Calculated properties

amorphous-phase InGaZnO<sub>4</sub>, O vacancy (charge +1; the missing O was bonded to 1 In, 2 Ga and 1 Zn; nearest metals Ga at 1.8 Å, Zn at 2.1 Å, In at 2.3 Å, Ga at 2.3 Å and Ga at 3.4 Å) | r²SCAN (remark: not checked against measurements; a learned potential made the glass; it may ionize in a larger cell; this form is never the stable one in HSE06) | standard deviation of the whole ESR pattern from In, Ga and H hyperfine splittings 84.9 mT | standard deviation of the whole ESR pattern from In, Ga and H hyperfine splittings (without the nucleus that adds most) 56.8 mT | participation ratio of the spin (as a share of a cell of about 170 atoms) 0.062